| crystal | system | method | remark | stable charge state q at E_F = E_V (amorphous InGaZnO4) [e] |
|---|---|---|---|---|
| an O vacancy with 2 N in place of 2 O beside it near the interface of amorphous Al2O3 on amorphous InGaZnO4 | 6.4 Å into the amorphous InGaZnO4 from interface 1 | r2SCAN | one site in one model; shallow levels aren't counted; a nearby site is lower; a lower state of another sort isn't counted; includes a wider rearrangement of the stack; a more oxidized form may be more stable | 6 |